Compound; System; Functional; Remark; Result
GaSb (F-43m) with 6.25% of the Sb atoms replaced by Se (1.1×10²¹ cm⁻³); periodic dopant array, charge state q = 0, cell fixed to the undoped r2SCAN+rVV10 lattice, no SOC; LAK on r²SCAN geometries; not checked against measurements; "shift of the valence band edge on doping (aligned at the host's cores) -0.150 eV; spectral weight kept by the valence band edge 94 %; share of the valence band edge on Se 2.2 %; shift of the conduction band edge on doping (aligned at the host's cores) -0.392 eV; spectral weight kept by the conduction band edge 84 %; share of the conduction band edge on Se 4.2 %"
P63mc GaN containing 2.7×10²¹ cm⁻³ of Hf_Ga substitutional defects (6.25% of Ga sites); periodic dopants in the neutral charge state, lattice vectors of the r2SCAN-relaxed undoped host, spin-orbit effects omitted; HSE06 on r²SCAN geometries; not checked against measurements; "shift of the valence band edge on doping (aligned at the host's cores) -0.133 eV; spectral weight kept by the valence band edge 83 %; share of the valence band edge on Hf 0.5 %; shift of the conduction band edge on doping (aligned at the host's cores) -0.287 eV; spectral weight kept by the conduction band edge 97 %; share of the conduction band edge on Hf 1.3 %"
lead-doped germanium (Fd-3m) with a substitutional dopant concentration of 3.4×10²⁰ cm⁻³ (0.781 at.%); neutral dopants arranged periodically, fixed undoped r2SCAN cell, without spin-orbit interaction, Ec evaluated at L; DFT-r2SCAN; not checked against measurements; "shift of the valence band edge on doping (aligned at the host's cores) 0.024 eV; spectral weight kept by the valence band edge 98 %; share of the valence band edge on Pb 1.6 %; shift of the conduction band edge on doping (aligned at the host's cores) 0.002 eV; spectral weight kept by the conduction band edge 99 %; share of the conduction band edge on Pb 0.7 %"
GaSb (F-43m) with 6.25% of the Ga atoms replaced by Be (1.1×10²¹ cm⁻³); periodic dopant array, charge state q = 0, cell fixed to the undoped r2SCAN+rVV10 lattice, no SOC; LAK on r²SCAN geometries; not checked against measurements; "shift of the valence band edge on doping (aligned at the host's cores) 0.084 eV; spectral weight kept by the valence band edge 99 %; share of the valence band edge on Be 1.1 %; shift of the conduction band edge on doping (aligned at the host's cores) 0.145 eV; spectral weight kept by the conduction band edge 97 %; share of the conduction band edge on Be 1.3 %"
anatase TiO2:Sn (I41/amd) with Sn_Ti on 6.25% of Ti sites, 1.8×10²¹ cm⁻³; periodic dopants in the neutral charge state, lattice vectors of the r2SCAN-relaxed undoped host, spin-orbit effects omitted; DFT-r2SCAN; not checked against measurements; "shift of the valence band edge on doping (aligned at the host's cores) -0.021 eV; spectral weight kept by the valence band edge 99 %; share of the valence band edge on Sn 0.1 %; shift of the conduction band edge on doping (aligned at the host's cores) 0.058 eV; spectral weight kept by the conduction band edge 84 %; share of the conduction band edge on Sn 0.1 %"
Ga-doped wurtzite CdSe (P6₃mc) with Ga on 2.78% of the Cd sites (4.9×10²⁰ cm⁻³); periodic dopant array, charge state q = 0, cell fixed to the undoped r2SCAN+rVV10 lattice, no SOC; LAK on r²SCAN geometries; not checked against measurements; "shift of the valence band edge on doping (aligned at the host's cores) -0.033 eV; spectral weight kept by the valence band edge 95 %; share of the valence band edge on Ga 0.1 %; shift of the conduction band edge on doping (aligned at the host's cores) -0.116 eV; spectral weight kept by the conduction band edge 94 %; share of the conduction band edge on Ga 4.9 %"
cubic ZnS (F-43m) doped with Ga on 6.25% of the Zn sites (1.6×10²¹ cm⁻³); periodic dopants in the neutral charge state, lattice vectors of the r2SCAN-relaxed undoped host, spin-orbit effects omitted; TASK on r²SCAN geometries; not checked against measurements; "shift of the valence band edge on doping (aligned at the host's cores) -0.015 eV; spectral weight kept by the valence band edge 98 %; share of the valence band edge on Ga 0.4 %; spin splitting of the valence band edge (minority minus majority) 0.029 eV"
Tl-substituted InGaZnO4 (R3m, 11.1% of the Zn sublattice, 1.4×10²¹ cm⁻³); Ga and Zn on separate crystal planes, periodically arranged neutral dopants, cell fixed to the undoped r2SCAN one, spin-orbit interaction omitted; TASK on r²SCAN geometries; "not checked against measurements; its carriers are neither clearly free nor bound"; "shift of the valence band edge on doping (aligned at the host's cores) -0.044 eV; spectral weight kept by the valence band edge 94 %; share of the valence band edge on Tl 1.0 %; spin splitting of the valence band edge (minority minus majority) 0.036 eV"